Calculated properties

Task: estimate the r2SCAN result for vanadium at the Ti position (site 2 of 2) in calcium lanthanum titanium oxide (Ca3LaTi4O12) (Pm) (1 in 8).
Answer: electronic density of states near the Fermi level (within about 0.4 eV) 0.159 states/eV per atom, spin polarization near the Fermi level 31.33 % and total spin magnetic moment of the cell 2.635 Bohr magnetons

Task: estimate the HSE06 result for the (010) surface of V3W3Mo intermetallic (P-1) (12.6 Å film) (remark: doubtful: it includes the strain energy of another functional's geometry).
Answer: surface energy σ 3.64 J/m^2

Task: estimate the LDA result for Pb at the Ti position in TiAu4 intermetallic (C2/m) (1 in 6).
Answer: electronic density of states near the Fermi level (within about 0.4 eV) 0.532 states/eV per atom

Task: estimate the PBEsol result for a neutral missing Sc atom in Sc2CuGa2 intermetallic (P4/mbm) (30-atom cell, from the pure elements).
Answer: E_form 3.23 eV

Q: What does r2SCAN give for the (11-20) surface of Hf2Ni3CuAl2 intermetallic (P3m1) (8.2 Å film)?
A: The mean nearest-neighbour distance is 2.451 Å, the distance between the top and bottom atomic planes of the slab is 6.222 Å and the smallest interatomic separation is 2.344 Å.

Task: estimate the r2SCAN+D4 result for a neutral Cd-on-Zn antisite in Mg4CdZnO6 (C2/m) (48-atom cell, from the pure elements).
Answer: E_form 0.79 eV

Task: estimate the r2SCAN result for Sn4Si3Ge (P3m1).
Answer: direction-averaged hole mass mh (harmonic mean) 0.083 m₀ and formation energy referenced to the P63/mmc phases of SnGe and SnSi 2.930 meV per atom

Q: What does r2SCAN give for Sr substituting for Zr in Zr2Si (I4/mcm) (1 in 16) (remark: doubtful: it includes the strain energy of another functional's geometry)?
A: The substitution energy E_sub is 3.42 eV.